DFT results

crystal & system & method & remark & total-energy difference E$_{tot}$ − E$_{tot}$(polar) [meV per 10-atom cell] \\
\hline
a CuInP2S6-type monolayer of CuGaP2S6 & in a form that is antipolar, with alternate rows of cells reversed, on the polar form's lattice & GGA-PBEsol & not checked against measurements & -46.7 \\
a CuInP2S6-type monolayer of AgLaP2S6 & in a form with no polar shift, on its own relaxed lattice & DFT-LDA & not checked against measurements & 223.20 \\
a CuInP2S6-type monolayer of CuGaP2Se6 & in a form that is antipolar, with alternate rows of cells reversed, on the polar form's lattice & r²SCAN & not checked against measurements & -47.7 \\
single CuInP$_{2}$S$_{6}$-type layer of CuSbP$_{2}$Se$_{6}$ & in a form with the mobile ion in the middle plane, moved towards the other metal, on the polar form's lattice & r²SCAN+rVV10 & not checked against measurements & 8.26 \\
a CuInP2S6-type monolayer of AgBiP2Se6 & in a form with no polar shift, on the polar form's lattice & HSE06 on r²SCAN+rVV10 geometries & not checked against measurements & 5.43 \\